First-principles data

Formula & Case & Functional & Remark & Energy of adsorption, negative when adsorption is favorable [eV] \\
\hline
Zr(OiPr)4 adsorbed on α-cristobalite SiO2(101) with 4.9 single silanols per nm² & non-dissociative adsorption, θ = 0.61 nm⁻² & rev-vdW-DF2//r²SCAN+rVV10 & the same calculation in r2SCAN+rVV10 missed its lab check; counts from the monomer, though the vapour can be largely dimers; at best metastable, as a reacted form is lower in r2SCAN+rVV10 & -1.41 \\